First-principles data

1. CaPb3Te4 [R-3m]: r2SCAN+rVV10 bulk modulus B_0 44 GPa
2. La3BiO6 [R-3]: DFT-r2SCAN bulk modulus B_0 120 GPa
3. ScAsTe [Pnma]: DFT-r2SCAN bulk modulus B_0 73 GPa
4. cadmium niobate [Fd-3m]: DFT-r2SCAN bulk modulus B_0 165 GPa
5. Sc5Sb3S [P63/mcm]: DFT-r2SCAN bulk modulus B_0 85 GPa
6. lithium niobite [P63/mmc]: DFT-r2SCAN bulk modulus B_0 167 GPa
7. Ca6ZrO8 [Fm-3m]: r2SCAN+rVV10 bulk modulus B_0 111 GPa
8. MnSn [P4/nmm]: DFT-r2SCAN bulk modulus B_0 56 GPa
9. Fe2CoGe [F-43m]: DFT-r2SCAN bulk modulus B_0 179 GPa
10. bismuth monotelluride [P-3m1]: r2SCAN+rVV10 bulk modulus B_0 32 GPa
11. KLiZnS2 [I-4m2]: DFT-r2SCAN bulk modulus B_0 34 GPa
12. LuTa7O19 [P-6c2]: DFT-r2SCAN bulk modulus B_0 202 GPa
13. Ca2PbSiN4 [I-42m]: DFT-r2SCAN bulk modulus B_0 114 GPa
14. sodium indate [R-3m]: DFT-r2SCAN bulk modulus B_0 105 GPa
15. CrB-type nickel monoboride: DFT-r2SCAN bulk modulus B_0 278 GPa
16. Rb3Ag3Bi2 [R-3m]: r2SCAN+rVV10 bulk modulus B_0 20 GPa